Si(100) 2×1 with both atoms of every dimer bearing one F, etch step (*Si)SiF3 + Cl(g) → *Si• + SiClF3(g) (Cl• breaking the last Si-Si back bond; once the site has reacted with 2 F2), 1.18 nm² supercell by RPBE//r²SCAN+rVV10 (remark: not checked against measurements; its electronic state is in doubt; without the halogen atom's spin-orbit coupling) → energy of reaction from the isolated reactants to the adsorbed products, without desorption -2.88 eV
the reaction Ni(CH2CHCH2)2* → Ni(CH2CHCH2)(CH2CCH2)* + H* on Ni-terminated δ-Ni2Si(100) (axes b < a < c) precovered with 8.6 SiCl per nm², 1.05 nm² cell by optB88-vdW//rev-vdW-DF2 (remark: this method puts whole depositions too far uphill; the surface itself rearranges; the layer rearranges into a lower form than its reference; an adsorbed state may be short-lived; the layer has a lower arrangement that the search missed) → energy of reaction with all species adsorbed separately 1.46 eV
hydroxylated α-cristobalite SiO$_2$(101) (single silanols, 4.9 OH/nm²), reaction O-AlBr2* + H2O → O-AlBr(OH)* + HBr (co-reactant's ligand exchange; following O-H* + AlBr3 → O-AlBr2* + HBr; the grafted Al is bonded to one O and one OH of the surface), cell area 1.63 nm² by rev-vdW-DF2//r²SCAN+rVV10 (remark: not checked against measurements) → final-state energy with the by-product desorbed, referenced to the isolated reactants 0.56 eV, E$_{rxn}$ at the preferred site among those considered (non-interacting reactants to non-interacting products) 0.08 eV
otherwise H-terminated diamond(110), reaction SiH3* → SiH2* + H* (decomposition of an adsorbed fragment; the group's H moves to a surface C atom that is bonded to its site) at two bonded surface atoms (C-SiH3 and bare C), cell area 1.07 nm² by RPBE//r²SCAN+rVV10 (remark: not checked against measurements; the reference surface relaxed to a lower form) → E$_{rxn}$ -0.08 eV
H elimination from adsorbed Si$_3$H$_8$ to adsorbed SiH$_3$SiH$_2$SiH$_2$ on Si-terminated IrSi(011) (lattice axes b < a < c) carrying 5.1 F/nm², supercell area of 1.57 nm² by optB88-vdW//rev-vdW-DF2 (remark: not checked against measurements; an adsorbed state may be short-lived; it may split as it lands) → energy of reaction with all species adsorbed separately -1.14 eV
elementary step HCOOH* → HCO* + OH* on the Ir(211) surface precovered by acetylacetonate (1.6 per nm²), 1.82 nm² cell, acac: acetylacetonate by r²SCAN+rVV10//rev-vdW-DF2 (remark: not checked against measurements; the layer rearranges into a lower form than its reference; the layer has a lower arrangement that the search missed; the search may have missed a lower arrangement of the layer) → energy of reaction with all species adsorbed separately -1.01 eV
formation of SiHI$_2$* and H* from SiH$_2$I$_2$* on the Co/Si-terminated CoSi(100) slab with CH$_2$CHCH$_2$ preadsorbed at a surface density of 3.4 nm⁻², supercell area of 1.17 nm² by RPBE//rev-vdW-DF2 (remark: not checked against measurements; the layer rearranges into a higher form than its reference, and a lower one may exist; it may split as it lands) → energy of reaction with all species adsorbed separately -0.30 eV
β-phase Si$_3$N$_4$ (0001) surface functionalized with chlorine at 6.0 atoms/nm² and NH at 6.0 groups/nm², etch step (*N)2(*NH)SiCl + HCl(g) + H2O(g) → (*N)2SiCl2···*NH2 + H2O(g) (HCl adding across the Si-N back bond (to *NH), with H2O as the proton's relay), cell area 1.50 nm² by RPBE//r²SCAN+rVV10 (remark: not checked against measurements; the by-product is still bonded) → ΔE$_{rxn}$ from isolated reactants to adsorbed products (before desorption) 2.95 eV, E$_{des}$ of the gaseous product -0.50 eV